With WC, we obtain for TiPSe (Immm) a density of states within about 0.2 eV of the Fermi level of 0.170 states/eV per atom.
With PET-OMat-S (machine-learned potential), we obtain for Ni5SiAs (P4/mmm) (uniaxial strain ε = +0.5% along [001]) (remark: without LO-TO splitting) a top optical phonon of 315 cm⁻¹.